First-principles data

rev-vdW-DF2 run on MoO2(acac)2 adsorbed on Mo(321), acac: acetylacetonate (remark: some starts fell apart, so it may be short-lived) finished: shortest bond from adsorbate Mo to surface Mo = 2.62 Å, shortest bond from adsorbate H to surface Mo = 2.17 Å, shortest bond from adsorbate C to surface Mo = 2.27 Å, shortest bond from adsorbate O to surface Mo = 1.92 Å, longest C-C bond length within the adsorbate = 1.52 Å, longest Mo-O bond length within the adsorbate = 2.19 Å
rev-vdW-DF2 run on MoO(NH2)Cl4 adsorbed on Mo/N-terminated β-Mo2N(001) (remark: some starts fell apart, so it may be short-lived) finished: shortest bond from adsorbate Mo to surface Mo = 2.65 Å, shortest bond from adsorbate Cl to surface Mo = 2.44 Å, shortest bond from adsorbate N to surface Mo = 2.12 Å, shortest bond from adsorbate O to surface Mo = 2.05 Å, longest Mo-Cl bond length within the adsorbate = 2.61 Å, Mo-N bond length within the adsorbate = 2.10 Å
rev-vdW-DF2 run on Mo(CH₃C(CH₂)(CH₃)N)/Mo₃Si(110) (Si-terminated) finished: shortest bond from adsorbate Mo to surface Mo = 2.49 Å, shortest bond from adsorbate Mo to surface Si = 2.51 Å, shortest bond from adsorbate C to surface Si = 1.99 Å, shortest bond from adsorbate C to surface Mo = 2.57 Å, shortest bond from adsorbate H to surface Mo = 2.06 Å, shortest bond from adsorbate N to surface Si = 1.82 Å